First-principles data

Within r2SCAN+rVV10 with HSE06 band edges, the TiS2/ML WSSe (Se side down) contact (remark: this method failed a lab check: a barrier's change between two contacts, against spectra) is found to have an electron barrier height of 1.97 eV and a hole barrier height of -0.0380 eV. the hexagonal Zn(0001)/hexagonal GaN(10-10) contact was studied in r2SCAN+rVV10 with HSE06 band edges (remark: this method failed a lab check: a barrier's change between two metals on one substrate), where its electron barrier height equals 1.10 eV and its hole barrier height equals 2.10 eV. an orthorhombic W2C(101)/orthorhombic Mo2C(101) junction, coincidence cell 2 was studied in r2SCAN+rVV10, where its separation work equals 7.09 J/m2, its shortest interatomic distance across the interface equals 2.09 Å and its junction contact potential equals -0.181 eV. Within HSE06 with spin–orbit coupling, In0.5Ga0.5P/In0.5Al0.5P on GaAs(001) is found to have a conduction band step from In0.5Ga0.5P to In0.5Al0.5P of -0.0130 eV, a valence band step from In0.5Al0.5P to In0.5Ga0.5P of 0.272 eV, a calculated band gap E_g of In0.5Ga0.5P of 1.94 eV and a calculated band gap E_g of In0.5Al0.5P of 2.20 eV. Within DFT-r2SCAN, hexagonal Hf5Pb3 [P63/mcm] is found to have a formation energy from the elements of -0.1 eV per atom. Zn on a SiGe(001) substrate was studied in DFT-r2SCAN, where its interface energy E_int equals 0.821 J/m2. Within DFT-r2SCAN, D019 Ti3In (partner: Zn(0001)) is found to have a W_adh with Zn(0001) (DFT, r²SCAN) of 2.84 J/m2 and a r2SCAN wetting ratio with Zn(0001) of 3.65. a fcc Au(100)/rhombohedral NaYS2(10-14) junction, coincidence cell 2 was studied in r2SCAN+rVV10 (remark: this method failed a lab check: work of separation), where its separation work equals 0.937 J/m2.